First-principles data

At the r²SCAN level, a Mg dopant on an In site (Mg_In) (site 1 of 2) in In₂GaAlSb₄ (#156) (under -2.4% of biaxial strain in the (0001) plane (on the ordered crystal's own axes), 1 in 8) shows a substitution energy of -0.25 eV.
According to r²SCAN, a Sr dopant on an Y site (Sr_Y) in YNi₅ (#191) (1 in 6) (remark: doubtful: it includes the strain energy of another functional's geometry) has a substitution energy of 1.99 eV.
At the GGA-PBE level, Se substituting for As (site 1 of 2) in Al7P2As2Sb3 (Cm) (1 in 6) (remark: doubtful: it includes the strain energy of another functional's geometry) shows a substitution energy of 0.31 eV.
According to GGA-PBE, a Co dopant on a Si site (Co_Si) (site 2 of 8) in GeSi₂ (#1) (1 in 16) has a substitution energy of 1.36 eV.
According to PBE+D3(BJ), a Sn dopant on a Nb site (Sn_Nb) in NbW₃Te₈ (#6) (1 in 4) has a substitution energy of 2.81 eV.
According to GGA-PBE, a N dopant on a C site (N_C) (site 4 of 4) in GeSi₃C₄ (#156) (1 in 16) has a substitution energy of 0.20 eV.
At the r2SCAN+rVV10 level, Sb substituting for Ge in WMoGeSi3 (P4mm) (1 in 4) (remark: doubtful: it includes the strain energy of another functional's geometry) shows a substitution energy of 1.57 eV.
At the MACE-MPA-0 (machine-learned potential) level, a P dopant on a C site (P_C) (site 1 of 3) in Ta₄C₃ (#160) (1 in 12) shows a substitution energy of 1.53 eV.
According to GGA-PBEsol, a Ti dopant on a Sc site (Ti_Sc) in Sc₄Ir₇Si₆ (#229) (1 in 8) has a substitution energy of 0.74 eV.
At the DFT-LDA level, Ge substituting for As (site 1 of 3) in Ga2PAs (Pm) (1 in 6) (remark: doubtful: it includes the strain energy of another functional's geometry) shows a substitution energy of 1.20 eV.
According to DFT-LDA, Mo substituting for Fe (site 3 of 3) in Fe7Ru (P-6m2) (1 in 21) (remark: doubtful: it includes the strain energy of another functional's geometry) has a substitution energy of 0.14 eV.
According to GGA-PBE, a Mg dopant on a Zn site (Mg_Zn) in B1 ZnO (1 in 16) has a substitution energy of -2.91 eV.
At the GGA-PBEsol level, a Sn dopant on an Al site (Sn_Al) in InAlN₂ (#156) (1 in 9) (remark: doubtful: it includes the strain energy of another functional's geometry) shows a substitution energy of 3.61 eV.
According to GGA-PBE, a Ga dopant on a Si site (Ga_Si) (site 3 of 4) in Sn₃Si₅Ge₈ (#25) (1 in 10) (remark: doubtful) has a substitution energy of -0.19 eV.
According to GGA-PBEsol, an Al dopant on a Si site (Al_Si) (site 1 of 4) in GeSi₂N₄ (#6) (1 in 8) has a substitution energy of 1.50 eV.
According to GGA-PBE, Y substituting for Hf in HfZrO4 (P-4m2) (1 in 4) (remark: doubtful: it includes the strain energy of another functional's geometry) has a substitution energy of 2.01 eV.